Computed values

rhombohedral Ga2Al2BAs5 (No. 160), +0.5% isotropic strain within the (10-10) plane
functional: r2SCAN meta-GGA
remark: without LO-TO splitting
ω_max(Γ): 635 1/cm

BeZn2Te3 (P3m1)
functional: r2SCAN meta-GGA
remark: without LO-TO splitting
ω_max(Γ): 461 1/cm

NaRbKAs (F-43m)
functional: PET-MAD-S 1.6 (machine-learned potential)
remark: without LO-TO splitting
ω_max(Γ): 127 1/cm

orthorhombic Ba3Sr4O7 (No. 71)
functional: r2SCAN meta-GGA
remark: without LO-TO splitting
ω_max(Γ): 441 1/cm